Computed values

Formula	Case	Theory	Remark	net charge on that O (Bader partitioning) [e]
interstitial O in amorphous In-Zn-O with an In/Zn atomic ratio of 5/1	-1 charge state, O coordinated to three In atoms at 2.17, 2.19 and 2.32 Å	r2SCAN	a learned potential made the glass	-0.96
interstitial O in amorphous In-Ga-Zn oxide (In:Ga:Zn = 2:3:1)	charge -1, with O bonded to Ga at 1.90 Å, Zn at 2.11 Å, In at 2.13 Å	r2SCAN	a learned potential made the glass	-1.00
O interstitial defect in amorphous InGaZnO$_{4}$, cooling rate = 270 K/ps	-1 charge state, O coordinated to three Ga atoms at 1.97, 2.04 and 2.08 Å	r2SCAN	a learned potential made the glass; a lower form of another sort isn't counted; the holes would rather be in the valence band	-0.95
O at an interstitial site in amorphous In-Ga-Zn oxide (In:Ga:Zn = 2:1:2 at. ratio)	charge -1, with O bonded to Ga at 1.89 Å, Zn at 1.98 Å, Ga at 2.02 Å	r2SCAN	a learned potential made the glass	-1.17
O at an interstitial site in amorphous In-Ga-Zn oxide (In:Ga:Zn = 2:1:1 at. ratio)	charge -1, with O bonded to Ga at 2.05 Å, Zn at 2.09 Å, In at 2.19 Å, In at 2.51 Å	r2SCAN	a learned potential made the glass	-1.08
interstitial O in amorphous In-Ga-O with an In/Ga atomic ratio of 1/5	charge -1, with O bonded to Ga at 1.91 Å, Ga at 1.99 Å, Ga at 2.05 Å, Ga at 2.16 Å	r2SCAN	a learned potential made the glass	-1.19
O at an interstitial site in amorphous In-Ga-Zn oxide (In:Ga:Zn = 1:4:1 at. ratio)	defect charge state -1, first coordination shell of O: 2 Ga at 1.89 and 2.05 Å, 1 In at 2.07 Å	r2SCAN	a learned potential made the glass	-1.15
O at an interstitial site in amorphous In-Ga-Zn oxide (In:Ga:Zn = 3:1:1 at. ratio)	charge -1, with O bonded to In at 2.11 Å, In at 2.26 Å, In at 2.51 Å, In at 2.63 Å	r2SCAN	a learned potential made the glass	-0.95
O at an interstitial site in amorphous In-Ga-Zn oxide (In:Ga:Zn = 1:2:1 at. ratio)	charge -1, with O bonded to Ga at 2.03 Å, In at 2.27 Å, In at 2.33 Å, In at 2.35 Å	r2SCAN	a learned potential made the glass	-1.01
interstitial O in amorphous Ga-Zn-O with an Ga/Zn atomic ratio of 5/1	defect charge state -1, first coordination shell of O: 2 Ga at 1.86 and 1.89 Å, 1 Zn at 1.93 Å	r2SCAN	a learned potential made the glass	-1.29
interstitial O in amorphous In-Ga-Zn oxide (In:Ga:Zn = 3:1:2)	charge -1, with O bonded to Zn at 1.98 Å, Zn at 2.01 Å, Zn at 2.25 Å, In at 2.34 Å	r2SCAN	a learned potential made the glass	-1.03
interstitial O in amorphous In-Ga-Zn oxide (In:Ga:Zn = 10:1:1)	charge -1, with O bonded to Ga at 1.97 Å, In at 2.14 Å, In at 2.20 Å, In at 2.20 Å	r2SCAN	a learned potential made the glass	-1.31
interstitial O in amorphous Ga-Zn-O with an Ga/Zn atomic ratio of 1/2	-1 charge state, O coordinated to three Zn atoms at 1.97, 1.99 and 1.99 Å	r2SCAN	a learned potential made the glass	-0.97
interstitial O in amorphous In-Ga-Zn oxide (In:Ga:Zn = 5:1:6)	charge -1, with O bonded to Ga at 1.91 Å, In at 2.14 Å, In at 2.20 Å	r2SCAN	a learned potential made the glass	-1.02
interstitial O in amorphous Ga-Zn-O with an Ga/Zn atomic ratio of 2/1	charge -1, with O bonded to Ga at 1.94 Å, Zn at 2.03 Å, Ga at 2.06 Å, Zn at 2.12 Å	r2SCAN	a learned potential made the glass	-1.17
O at an interstitial site in amorphous In-Ga-Zn oxide (In:Ga:Zn = 4:2:3 at. ratio)	-1 charge state, O coordinated to three In atoms at 2.13, 2.22 and 2.32 Å	r2SCAN	a learned potential made the glass	-0.99